Simulation summary

formula & symmetry & case & method & remark & surface energy σ [J/m2] & expt. \\
\hline
MnFePdNi & Pmm2, no. 25 & (110) facet, 8.5 Å film & PET-OMat-S (machine-learned potential) & - & 1.60 & - \\
Ga2AlP3 & Imm2 & (100) surface, 11.7 Å film & r2SCAN+D3(BJ) & - & 1.12 & - \\
marcasite CrSb$_2$ & - & (001) facet, 4.7 Å film & r2SCAN & not the ground state; doubtful: it includes the strain energy of another functional's geometry & 0.56 & - \\
YLiSi & P$\bar{6}$2m, no. 189 & (10$\bar{1}$0) facet, 12.0 Å film & optB88-vdW & - & 1.46 & - \\
Ta$_2$Nb$_2$BC & P$\bar{3}$m1, no. 164 & (10$\bar{1}$0) facet, 10.8 Å film & LDA & - & 3.53 & - \\
anticotunnite Na$_2$S & - & (001) facet, 16.6 Å film & MACE-MPA-0+D3(BJ) (machine-learned potential) & - & 0.69 & - \\
InBi & P4/nmm & (100) surface, 9.8 Å film & PET-OMAD-S (machine-learned potential) & - & 0.44 & - \\
B1 ZnO & - & (001) facet, 10.7 Å film & PBEsol & - & 0.76 & - \\
Al$_2$NP & P3m1, no. 156 & (11$\bar{2}$0) facet, 5.2 Å film & LDA & - & 0.91 & - \\
δ-HfN & - & (001) facet, 4.5 Å film & PBE & doubtful: it includes the strain energy of another functional's geometry & 1.59 & - \\
ScInO$_3$ & R3c, no. 161 & (11$\bar{2}$0) facet, 8.0 Å film & MACE-MPA-0 (machine-learned potential) & - & 1.29 & - \\
RbCd$_4$As$_3$ & R$\bar{3}$m, no. 166 & (11$\bar{2}$0) facet, 11.2 Å film & PBE & doubtful: it includes the strain energy of another functional's geometry & 0.40 & - \\
TiO2(B) & C2/m & (100) surface, 11.6 Å film & revPBE & doubtful: it includes the strain energy of another functional's geometry & 0.53 & TiO2 (rutile, P42/mnm): mean surface energy 2.2 J/m² (anhydrous surface) \\
SnSiO4 & I-4 & (100) surface, 8.0 Å film & r2SCAN+D3(BJ) & doubtful: it includes the strain energy of another functional's geometry & 0.45 & - \\
Pd & - & (111) facet, 4.5 Å film & WC & doubtful: it includes the strain energy of another functional's geometry & 1.67 & Pd (fcc, Fm-3m): mean surface energy 2.1 J/m² \\
kotulskite (PdTe) & - & (11$\bar{2}$0) facet, 6.3 Å film & MACE-MPA-0 (machine-learned potential) & - & 0.45 & - \\
L12 PdCu$_3$ & Pm$\bar{3}$m, no. 221 & (111) facet, 10.6 Å film & PBEsol & - & 1.64 & - \\
PtS & P42/mmc & (101) surface, 12.1 Å film & r2SCAN & - & 0.91 & - \\
GaInO3 & R-3 & (0001) surface, 4.7 Å film & MACE-MPA-0+D3(BJ) (machine-learned potential) & - & 1.58 & - \\
FeSn$_2$ & I4/mcm, no. 140 & (101) facet, 4.1 Å film & LDA & not the ground state; doubtful: it includes the strain energy of another functional's geometry & 1.19 & - \\
BiAs & C2/m, no. 12 & (100) facet, 3.6 Å film & PBE & doubtful: it includes the strain energy of another functional's geometry & 0.11 & - \\
Ti5VN6 & C2/m & (100) surface, 12.6 Å film & r2SCAN & - & 1.29 & - \\
InAlO$_3$ & R3m, no. 160 & (11$\bar{2}$0) facet, 8.1 Å film & PBEsol & - & 1.39 & - \\
TiNbC & P3m1, no. 156 & (11$\bar{2}$0) facet, 7.6 Å film & PET-MAD-S 1.6 (machine-learned potential) & - & 3.20 & - \\